Computed values

formula, space group, system, method, remark, result
hexagonal Ir3Zr5, #193, structure optimized with r2SCAN, PBEsol + Boltzmann transport with a constant mean free path, not checked against measurements, "[ρ(B) − ρ(0)]/ρ(0) (orbital, B ⊥ J, mean of three axes, Bλ = 100 T nm) 5.4 %; [ρ(B) − ρ(0)]/ρ(0) (orbital, B ⊥ J, mean of three axes, Bλ = 1000 T nm) 97 %; ordinary (orbital) longitudinal magnetoresistance averaged over three axes at a field–mean-free-path product of 100 T nm 3.0 %; ordinary (orbital) longitudinal magnetoresistance averaged over three axes at a field–mean-free-path product of 1000 T nm 37 %"
bare Ir(111) surface, -, "etch step HF(g) → F (on 1 Ir) + H (on 1 Ir) (HF breaking its H-F bond), 1.02 nm² supercell", r2SCAN+rVV10, not checked against measurements, "activation barrier relative to the adsorbed state 0.53 eV; transition-state energy vs. reactants at infinite separation 0.30 eV; reverse activation energy 0.61 eV; effective barrier, defined as the largest rise from any state to a later state 0.53 eV"
alpha-quartz SiO2, #154, "C substituting for Si next to C substituting for O, charge +1, spin 1/2, about C1 symmetry, nucleus: O with 1 C at 1.28 Å and 1 Si at 1.71 Å, 2.41 Å from the atom with the most spin", HSE, -, ¹⁷O isotropic hyperfine coupling constant -7.35 MHz; uniaxial hyperfine constant b of the oxygen-17 nucleus (A∥ = a + 2b) -9.47 MHz; oxygen-17 quadrupole coupling constant (QCC) -8.32 MHz; η_Q 0.65; net spin within the atom's Voronoi cell 0.047 electrons; net s-electron spin within the atom's projector augmented-wave sphere 0.001 electrons
cubic Al, #225, diffusion of interstitial N, r2SCAN + harmonic transition-state theory, this method missed its lab check on diffusivities, "log₁₀ D (D in m²/s) at 100 °C -20.1; log₁₀ D (D in m²/s) at 400 °C -13.8; log₁₀ D (D in m²/s) at 800 °C -10.8; effective activation energy of diffusivity, −k_B d(ln D)/d(1/T), at 400 °C 1.06 eV; log10 D_0 (D_0 in m²/s, T = 400 °C) -5.8"
H-covered 4H-SiC(0001), -, "neutral As atom on Si's site, 0.98 nm² cell", HSE06-D3(BJ)//r2SCAN+rVV10, "r2SCAN+rVV10 missed its lab check; a state is metallic, and so sensitive to the k-mesh; its electronic state is in doubt", "segregation energy from the fifth atomic layer to the top atomic layer (negative if favourable) -0.21 eV; segregation energy from the fifth atomic layer to the third atomic layer (negative if favourable) 0.02 eV; segregation energy from the fifth atomic layer to the top atomic layer, with that site's H gone to the gas as ½ H2 (negative if favourable) -2.20 eV"
tantalum cluster (n = 2) on a bare WC(0001) substrate with an tungsten-terminated surface, -, lowest-energy flat-lying configuration, r2SCAN+rVV10, -, "minimum Ta-Ta interatomic distance in the cluster 2.50 Å; d_min(W_surf) 2.54 Å; cluster net charge from Bader analysis 0.30 e; m_s of the cluster (Hirshfeld, net) 0.0 μB; E_adh (vs. isolated cluster at its as-adsorbed geometry, positive if bound) 10.42 eV"
amorphous Si3N4 with 4.3 NH2 and 4.3 NH per nm², -, "bis(tert-butylimido)bis(dimethylamido)molybdenum adsorbed, 2.33 nm² cell, gas at 10 Pa", transition-state theory on ωB97M-V//r2SCAN+rVV10, not checked against measurements; one patch of a glass that a learned potential made; the slab has a lower form, "log10 of the equilibrium fractional coverage by the intact molecule at 250 °C, ignoring reactions -4.3"
the gas-phase ion-pair formation e⁻ + ZnH(SiH3) → Zn(SiH3)⁺ + H⁻ + e⁻, -, -, B2GP-PLYP-D3(BJ)//ωB97X-D3(BJ), not checked against measurements, 0 K thermochemical threshold energy 9.39 eV
bond-breaking step NH3* → NH2* + hydrogen adatom on molybdenum (110) with a preadsorbed NH density of 7.1 nm⁻², -, supercell area of 1.12 nm², rev-vdW-DF2, this method missed its lab check on clean surfaces' barriers; the layer has a lower arrangement that the search missed; counts from the reactant's rearranged layer; the search may have missed a lower arrangement of the layer, "reverse barrier referenced to the products adsorbed separately 1.48 eV; transition-state destabilization relative to the clean surface, both energies referenced to the gas (positive = less stable) 0.26 eV"
perovskite SrTiO3 with 1 Al for Ti and 1 F for O in 4 formula units, -, "lowest arrangement found, stress-free, space group P4, pseudocubic axes a ≤ b ≤ c, single domain at 0 K and fixed strain", DFT-LDA, the same calculation in r2SCAN+rVV10 missed its lab check; omits the quantum motion that keeps real SrTiO3 non-polar, ΔD/(ε_0 ΔE) along b between E = ±1 MV/cm 78.4; b-axis polarisation at 1 MV/cm relative to zero field 6.85 μC/cm2; ESD at 1 MV/cm along b 3.23 J/cm³
reaction of [Ru(NH3)2(H2O)4]³⁺ with NH3 in water to yield [Ru(NH3)3(H2O)3]³⁺ and H2O, -, -, ωB97M-V/SMD//B3LYP-D4 with no outer waters, this method missed its lab check; the method's mean absolute error on like measurements is 8.1 log units, log10 of the association constant at 25 °C 9.8; standard Gibbs free energy change for the reaction at 25 °C -55.9 kJ mol⁻¹
"freestanding HfO2 membrane with (112) faces and 8 cation layers, derived from the tetragonal P42/nmc polymorph", -, "indexed using lattice parameters 3.6, 3.6 and 5.2 Å, applied biaxial strain of +1.5%, nothing adsorbed", r2SCAN+rVV10, not checked against measurements; it may have no barrier to the lower form; only metastable, ⟨M–O⟩ bond length of 2-coordinated O at the lower-vacuum-level termination 2.00 Å; Bader charge averaged over O sites bound to 2 cations on the face of lower vacuum level -1.25 e; ⟨M–O⟩ bond length of 3-coordinated O at the lower-vacuum-level termination 2.09 Å; Bader charge averaged over O sites bound to 3 cations on the face of lower vacuum level -1.33 e